Calculated properties

Q: What does DFT (r2SCAN) give for an O atom (bonded to 1 Ga and 3 Zn at 1.88 to 2.07 Å) in non-crystalline In–Ga–Zn oxide with [In]:[Ga]:[Zn] = 1:3:6 (defect-free, quenched sample 1) (remark: such values missed their lab check; a learned potential made the glass)?
A: The quadrupole coupling C_Q of ¹⁷O is -3.25 MHz and the field-gradient asymmetry η is 0.27.

Task: estimate the LAK on r²SCAN geometries result for an O atom (bonded to 1 In and 3 Zn at 1.94 to 2.13 Å) in amorphous InZnO_x (In/Zn = 1/3) (defect-free, quenched sample 1) (remark: such values missed their lab check; a learned potential made the glass).
Answer: quadrupole coupling C_Q of ¹⁷O -1.29 MHz